First-principles data

With HSE06 ΔSCF on r²SCAN+rVV10 geometries, we obtain for a C atom (in a molecule with no bond to the surface; bonded to 3 H and C; one of 3 alike) of intact adsorbed tBuCOOH on α-Al2O3 (0001) (hydroxylated, bridging OH: 15.3 nm⁻²) (coverage = 0.73/nm2) (remark: not checked against measurements) a core-level C 1s binding-energy shift (relative to C bonded to 3 H and C in gaseous tBuCOOH, a mean over 3 such atoms) of -0.84 eV.
With PBEsol ΔSCF on r²SCAN+rVV10 geometries, we obtain for a C atom (in CH3; bonded to 3 H, and to 2 Cu of the surface) of the adsorbed product of the step AlMe3 → AlMe2* + Me* on clean (110) surface of copper (coverage = 0.93/nm2) (remark: not checked against measurements; the product may have lower forms) a C 1s CLS (reference: C bonded to 3 H and Al in TMAl gas, WF of the adsorbate-free surface added) of -1.40 eV.
Calculations on a C atom (bonded to H and 2 C; one of 4 alike) of intact adsorbed benzotriazole on fluorinated m-HfO2(-111) slab with 18.3 F atoms per nm² of surface (coverage = 0.76/nm2) with PBEsol ΔSCF on r²SCAN+rVV10 geometries (remark: not checked against measurements; the surface is metastable, as it has a lower form; a bond of the surface opens) yield a core-level C 1s binding-energy shift (relative to C bonded to H and 2 C in gaseous benzotriazole, a mean over 4 such atoms) of 1.00 eV.
Calculations on a C atom (in C3H8N; bonded to 3 H and N) of the adsorbed product of the step Hf(NEtMe)4 → Hf(NEtMe)3* + NEtMe* on α-quartz SiO2(0001) with Si–O–Si bridges closing the surface and no hydroxyls (coverage = 0.70/nm2) with PBEsol ΔSCF on r²SCAN+rVV10 geometries (remark: not checked against measurements; the product may have lower forms) yield a C 1s CLS referenced to C bonded to 3 H and N in free Hf(NMeEt)4, average of 4 like atoms of 0.76 eV.
Calculations on a C atom (in C8H13Pt; bonded to 3 H and Pt; C-Pt 2.05 Å) of the adsorbed product of the step Pt(MeCp)Me3 → Pt(MeCp)Me2* + Me* on clean (111) surface of rhodium (coverage = 1.01/nm2) with r²SCAN ΔSCF on r²SCAN+rVV10 geometries (remark: not checked against measurements; the product may have lower forms; a charge-transfer final state, so the main line may lie higher) yield a C 1s XPS chemical shift vs. C bonded to 3 H and Pt in gas-phase (MeCp)PtMe3 (adsorbate-free surface work function added) of -0.72 eV and a final-state (screening) part of the C 1s shift (relative to C bonded to 3 H and Pt in gaseous Pt(MeCp)Me3, after adding the adsorbate-free surface's work function) of -1.83 eV.
Calculations on a C atom (in C4H10AlO; bonded to 3 H and Al) of the adsorbed product of the step O-H* + AlMe2(OiPr) → O-AlMe(OiPr)* + CH4 on Ge(100)-(2×1):H,OH with one of each on every dimer and all OH along the same edge of the row (coverage = 0.78/nm2) with PBEsol ΔSCF on r²SCAN+rVV10 geometries (remark: not checked against measurements; the product may have lower forms) yield a C 1s BE shift from the gas-phase DMAI value for C with bonds to 3 H and Al of -1.48 eV.
With HSE06 ΔSCF on r²SCAN+rVV10 geometries, we obtain for a C atom (in C7H12NZr; bonded to H, 2 C and Zr; one of 5 alike) of the adsorbed product of the step O-Zr(C5H5)(NMe2)2* → O-ZrH(C5H5)(NMe2)* + MeN=CH2 (earlier: ZrCp(NMe2)3 binds at O-H and loses NMe2 as HNMe2) on hydroxylated m-ZrO2(-111) at a bridging OH coverage of 4.5 nm⁻² (coverage = 0.75/nm2) (remark: not checked against measurements; the product may have lower forms) a C 1s XPS binding-energy shift vs. the C with H, 2 C and Zr neighbors in gas-phase CpZr(NMe2)3 of -0.57 eV.
With HSE06 ΔSCF on r²SCAN+rVV10 geometries, we obtain for a C atom (in C8H13Pt; bonded to H and 2 C; one of 2 alike) of reacted Pt(MeCp)Me3 (split into C8H13Pt (on Ga and N) and CH3 (on Ga)) on clean (10-10)-oriented GaN surface (coverage = 1.01/nm2) (remark: not checked against measurements; other products may be lower) a core-level C 1s binding-energy shift (relative to C bonded to H, 2 C and Pt in gaseous Pt(MeCp)Me3, a mean over 4 such atoms) of -0.33 eV.
With r²SCAN ΔSCF on r²SCAN+rVV10 geometries, we obtain for a C atom (in C2H6In; bonded to 3 H and In; one of 2 alike) of the adsorbed product of the step O-H* + InMe3 → O-InMe2* + CH4 on hydroxylated wurtzite-phase ZnO(10-10) carrying 3.0 terminal and 3.0 bridging OH with 3.0 co-adsorbed H2O per nm² (coverage = 0.75/nm2) (remark: not checked against measurements; the product may have lower forms) a C 1s core-level shift relative to C bonded to 3 H and In in gas-phase InMe3 of -0.69 eV, a C 1s ΔE_i, initial-state part, relative to C bonded to 3 H and In in gaseous TMIn of 0.23 eV and a final-state component of the C 1s XPS shift relative to C with 3 H and In neighbors in gaseous trimethylindium of -0.92 eV.